First-principles data

Q: What does r2SCAN give for K$_{2}$ReN$_{3}$ (Cmcm, No. 63)?
A: The V/N is 20.4 Å³ per atom.